DFT results

NiPdRhS4 (Imma) / r2SCAN meta-GGA / number of electrons in occupied 3d states per Ni atom: 8.5 / Ni 3d-band center vs. EF (occupied states): -2.79 eV / number of electrons in occupied 4d states per Pd atom: 8.9 / Pd 4d-band center vs. EF (occupied states): -3.04 eV / number of electrons in occupied 4d states per Rh atom: 7.8 / Rh 4d-band center vs. EF (occupied states): -3.04 eV
BiNi9TeS8 (P4/mmm) / r2SCAN meta-GGA / number of electrons in occupied 6s states per Bi atom: 1.9 / Bi 6s-band center vs. EF (occupied states): -10.89 eV / number of electrons in occupied 6p states per Bi atom: 2.6 / number of electrons in occupied 3d states per Ni atom: 8.8 / Ni 3d-band center vs. EF (occupied states): -2.31 eV / number of electrons in occupied 5s states per Te atom: 1.9
BiMg₂MnO₆ (R3) / r2SCAN+U / number of electrons in occupied 2p states per O atom: 5.1 / VBM-referenced center of mass of the occupied O 2p partial DOS: -3.33 eV
BaPtF₆ (R3̄m) / r2SCAN meta-GGA / number of electrons in occupied 5p states per Ba atom: 6.0 / VBM-referenced center of mass of the occupied Ba 5p partial DOS: -10.01 eV / number of electrons in occupied 5d states per Pt atom: 7.4 / VBM-referenced center of mass of the occupied Pt 5d partial DOS: -3.12 eV / number of electrons in occupied 2p states per F atom: 5.6 / VBM-referenced center of mass of the occupied F 2p partial DOS: -3.36 eV
Rb₃PdF₅ (P4/mbm) / r2SCAN meta-GGA / number of electrons in occupied 4p states per Rb atom: 6.0 / VBM-referenced center of mass of the occupied Rb 4p partial DOS: -8.60 eV / number of electrons in occupied 4d states per Pd atom: 8.4 / VBM-referenced center of mass of the occupied Pd 4d partial DOS: -1.11 eV / number of electrons in occupied 2p states per F atom: 5.7 / VBM-referenced center of mass of the occupied F 2p partial DOS: -2.77 eV
C15H18O3S (P21) / r2SCAN+rVV10 / number of electrons in occupied 3p states per S atom: 1.7 / VBM-referenced center of mass of the occupied S 3p partial DOS: -6.95 eV
Au6Ga2Sn (C2/m) / r2SCAN meta-GGA / number of electrons in occupied 5d states per Au atom: 9.7 / Au 5d-band center vs. EF (occupied states): -4.74 eV / number of electrons in occupied 4s states per Ga atom: 1.4 / Ga 4s-band center vs. EF (occupied states): -6.73 eV / number of electrons in occupied 4p states per Ga atom: 2.3 / Ga 4p-band center vs. EF (occupied states): -4.03 eV
ZnV2Te2O10 (P-1) / r2SCAN meta-GGA / number of electrons in occupied 5p states per Te atom: 1.8 / VBM-referenced center of mass of the occupied Te 5p partial DOS: -4.47 eV / number of electrons in occupied 2p states per O atom: 4.9 / VBM-referenced center of mass of the occupied O 2p partial DOS: -2.91 eV
Mg₅Nb₃N₈ (R3̄m) / r2SCAN meta-GGA / number of electrons in occupied 4d states per Nb atom: 3.0 / Nb 4d-band center vs. EF (occupied states): -5.04 eV / number of electrons in occupied 2p states per N atom: 4.5 / N 2p-band center vs. EF (occupied states): -4.11 eV
CaFeBN (P4/nmm) / r2SCAN meta-GGA / number of electrons in occupied 3d states per Fe atom: 6.8 / Fe 3d-band center vs. EF (occupied states): -2.22 eV / number of electrons in occupied 2p states per B atom: 2.2 / B 2p-band center vs. EF (occupied states): -4.41 eV / number of electrons in occupied 2p states per N atom: 4.4 / N 2p-band center vs. EF (occupied states): -4.00 eV
EuGa2As2O7 (R32) / r2SCAN meta-GGA / number of electrons in occupied 5d states per Eu atom: 0.7 / VBM-referenced center of mass of the occupied Eu 5d partial DOS: -6.65 eV / number of electrons in occupied 4f states per Eu atom: 7.0 / VBM-referenced center of mass of the occupied Eu 4f partial DOS: -0.04 eV / number of electrons in occupied 4s states per Ga atom: 0.5 / VBM-referenced center of mass of the occupied Ga 4s partial DOS: -9.81 eV
Na₃SmBr₆ (R3̄) / r2SCAN+rVV10 / number of electrons in occupied 5d states per Sm atom: 1.7 / number of electrons in occupied 4p states per Br atom: 5.6 / VBM-referenced center of mass of the occupied Br 4p partial DOS: -0.92 eV
CoSb₂O₃Br₂ (P1̄) / r2SCAN+U+rVV10 / number of electrons in occupied 2p states per O atom: 5.1 / VBM-referenced center of mass of the occupied O 2p partial DOS: -3.82 eV / number of electrons in occupied 4p states per Br atom: 5.5 / VBM-referenced center of mass of the occupied Br 4p partial DOS: -1.86 eV
BaZn2Sn2O7 (I4/mmm) / r2SCAN meta-GGA / number of electrons in occupied 5p states per Sn atom: 0.9 / VBM-referenced center of mass of the occupied Sn 5p partial DOS: -4.25 eV / number of electrons in occupied 2p states per O atom: 5.2 / VBM-referenced center of mass of the occupied O 2p partial DOS: -2.43 eV
HfNb₂Mo₃ (P4/mmm) / r2SCAN meta-GGA / number of electrons in occupied 5d states per Hf atom: 3.0 / Hf 5d-band center vs. EF (occupied states): -1.71 eV / number of electrons in occupied 4d states per Nb atom: 4.2 / Nb 4d-band center vs. EF (occupied states): -2.03 eV / number of electrons in occupied 4d states per Mo atom: 5.3 / Mo 4d-band center vs. EF (occupied states): -1.81 eV
Eu₂Si₂O₇ (P2₁/c) / r2SCAN meta-GGA / number of electrons in occupied 5d states per Eu atom: 1.1 / VBM-referenced center of mass of the occupied Eu 5d partial DOS: -3.14 eV / number of electrons in occupied 4f states per Eu atom: 6.2 / VBM-referenced center of mass of the occupied Eu 4f partial DOS: -1.08 eV / number of electrons in occupied 3p states per Si atom: 0.9 / VBM-referenced center of mass of the occupied Si 3p partial DOS: -4.31 eV
La₈PdAu₂ (C2/m) / r2SCAN meta-GGA / number of electrons in occupied 5d states per Au atom: 9.4 / Au 5d-band center vs. EF (occupied states): -4.98 eV
Sr₆Te₃Se₂S (C2/m) / r2SCAN+rVV10 / number of electrons in occupied 3p states per S atom: 5.4 / VBM-referenced center of mass of the occupied S 3p partial DOS: -1.93 eV
C17H18N2O (P21) / r2SCAN+rVV10 / number of electrons in occupied 2p states per C atom: 2.8 / VBM-referenced center of mass of the occupied C 2p partial DOS: -4.58 eV / number of electrons in occupied 1s states per H atom: 0.7 / VBM-referenced center of mass of the occupied H 1s partial DOS: -5.55 eV / number of electrons in occupied 2p states per O atom: 4.7 / VBM-referenced center of mass of the occupied O 2p partial DOS: -3.09 eV
MnSb2O6 (P321) / r2SCAN+U / number of electrons in occupied 2p states per O atom: 5.1 / VBM-referenced center of mass of the occupied O 2p partial DOS: -3.78 eV
Ba₆Au₂AsI₃ (C2/m) / r2SCAN+rVV10 / number of electrons in occupied 5p states per Ba atom: 6.0 / VBM-referenced center of mass of the occupied Ba 5p partial DOS: -14.42 eV / number of electrons in occupied 5d states per Au atom: 9.8 / VBM-referenced center of mass of the occupied Au 5d partial DOS: -4.65 eV / number of electrons in occupied 4s states per As atom: 1.8 / VBM-referenced center of mass of the occupied As 4s partial DOS: -9.78 eV
Sc₂Ni₁₂As₇ (P6̄) / r2SCAN meta-GGA / number of electrons in occupied 3d states per Sc atom: 2.0 / Sc 3d-band center vs. EF (occupied states): -2.54 eV / number of electrons in occupied 3d states per Ni atom: 8.9 / Ni 3d-band center vs. EF (occupied states): -2.22 eV / number of electrons in occupied 4s states per As atom: 1.6 / As 4s-band center vs. EF (occupied states): -12.77 eV
La₂CoGeN (P2₁/m) / r2SCAN meta-GGA / number of electrons in occupied 4s states per Ge atom: 1.4 / Ge 4s-band center vs. EF (occupied states): -8.34 eV / number of electrons in occupied 4p states per Ge atom: 3.1 / Ge 4p-band center vs. EF (occupied states): -1.99 eV / number of electrons in occupied 2p states per N atom: 4.0 / N 2p-band center vs. EF (occupied states): -3.49 eV
Ca₂MgZn₂ (Immm) / r2SCAN meta-GGA / number of electrons in occupied 3d states per Zn atom: 10 / Zn 3d-band center vs. EF (occupied states): -7.37 eV
UTiF₆ (Immm) / r2SCAN+U / number of electrons in occupied 6d states per U atom: 0.9 / VBM-referenced center of mass of the occupied U 6d partial DOS: -7.38 eV / number of electrons in occupied 5f states per U atom: 3.2 / VBM-referenced center of mass of the occupied U 5f partial DOS: -0.12 eV / number of electrons in occupied 3d states per Ti atom: 1.9 / VBM-referenced center of mass of the occupied Ti 3d partial DOS: -4.55 eV
Y4Cu3Ag (Pmmm) / r2SCAN meta-GGA / number of electrons in occupied 4d states per Y atom: 2.2 / Y 4d-band center vs. EF (occupied states): -1.91 eV / number of electrons in occupied 3d states per Cu atom: 9.7 / Cu 3d-band center vs. EF (occupied states): -3.08 eV / number of electrons in occupied 4d states per Ag atom: 9.7 / Ag 4d-band center vs. EF (occupied states): -5.43 eV
YCoAg (Cmcm) / r2SCAN meta-GGA / number of electrons in occupied 4d states per Y atom: 2.2 / Y 4d-band center vs. EF (occupied states): -2.03 eV / number of electrons in occupied 3d states per Co atom: 7.8 / Co 3d-band center vs. EF (occupied states): -2.18 eV / number of electrons in occupied 4d states per Ag atom: 9.8 / Ag 4d-band center vs. EF (occupied states): -4.92 eV
YAuSnSe₃ (Pnma) / r2SCAN+rVV10 / number of electrons in occupied 4p states per Se atom: 4.6 / VBM-referenced center of mass of the occupied Se 4p partial DOS: -3.42 eV
AcAl(PO₄)₂ (C2/m) / r2SCAN meta-GGA / number of electrons in occupied 3p states per Al atom: 0.7 / VBM-referenced center of mass of the occupied Al 3p partial DOS: -5.51 eV / number of electrons in occupied 6d states per Ac atom: 0.9 / VBM-referenced center of mass of the occupied Ac 6d partial DOS: -3.28 eV / number of electrons in occupied 5f states per Ac atom: 0.4 / VBM-referenced center of mass of the occupied Ac 5f partial DOS: -2.74 eV
Al₂SbAs (P4̄m2) / r2SCAN+rVV10 / number of electrons in occupied 3p states per Al atom: 1.8 / number of electrons in occupied 5s states per Sb atom: 1.4 / VBM-referenced center of mass of the occupied Sb 5s partial DOS: -9.34 eV / number of electrons in occupied 5p states per Sb atom: 3.7 / VBM-referenced center of mass of the occupied Sb 5p partial DOS: -2.43 eV / number of electrons in occupied 4s states per As atom: 1.4
Sc3NbCo4 (I4/mmm) / r2SCAN meta-GGA / number of electrons in occupied 3d states per Sc atom: 2.0 / Sc 3d-band center vs. EF (occupied states): -1.95 eV / number of electrons in occupied 4d states per Nb atom: 4.4 / Nb 4d-band center vs. EF (occupied states): -2.50 eV / number of electrons in occupied 3d states per Co atom: 7.8 / Co 3d-band center vs. EF (occupied states): -2.04 eV
SrLaRu2Si2 (P4mm) / r2SCAN meta-GGA / number of electrons in occupied 5d states per La atom: 2.2 / La 5d-band center vs. EF (occupied states): -2.26 eV / number of electrons in occupied 4f states per La atom: 0.2 / La 4f-band center vs. EF (occupied states): -1.94 eV / number of electrons in occupied 4d states per Ru atom: 7.5 / Ru 4d-band center vs. EF (occupied states): -2.64 eV